DFT results

| Crystal | Symmetry | System | Functional | Result |
|---|---|---|---|---|
| AlSbTeZn | P3m1 | - | r2SCAN+rVV10 | computed band gap E$_g$ 1.15 eV |
| tetragonal KAu2Zn2(001) surface | I4/mmm | - | r2SCAN+rVV10 | surface energy 0.69 J/m^2 |
| Rh5InAl4 | P4/mmm | - | r2SCAN meta-GGA | computed band gap E$_g$ 0.00 eV |
| Al2S3 | Cc | - | r2SCAN meta-GGA | modulus of rigidity 27 GPa; Young's modulus (Y) 65 GPa |
| BaRhSn4 | Cmcm | compare: mixture | BEEF-vdW against the same mixture relaxed again | BEEF-vdW decomposition energy ΔE$_d$ (compound minus competing-phase mixture) -6 meV/atom |
| (11$\bar{2}$3) AuO$_2$Tl surface | R$\bar{3}$m | - | r2SCAN meta-GGA | surface energy 0.71 J/m^2 |
| Mo$_2$N$_6$Pr$_3$ | Immm | without spin polarization | r2SCAN meta-GGA | formation enthalpy -1.17 eV/atom |
| nickeline (nickel monoarsenide) | P6$_3$/mmc | (20$\bar{2}$1) face, without spin polarization | DFT (PBEsol) | surface energy 0.98 J/m^2 |
| Ge$_3$Mn$_2$O$_8$ | C2/m | - | r2SCAN+U+rVV10 | theoretical density 5.47 g/cm^3; energy relative to competing phases 10 meV/atom |
| PtSnTe | Pca2$_1$ | - | HSE06 with spin-orbit coupling | E$_g$,dir − E$_g$ (HSE06+SOC) 0.13 eV; decrease in the HSE06 bandgap on including SOC 0.00 eV |
| GaIr$_2$O$_{24}$Sr$_7$Ti$_6$ | P1 | - | r2SCAN meta-GGA | bulk elastic modulus 166 GPa |
| Fe3Co4Ge2 | P-3m1 | - | r2SCAN meta-GGA | formation enthalpy -0.16 eV/atom |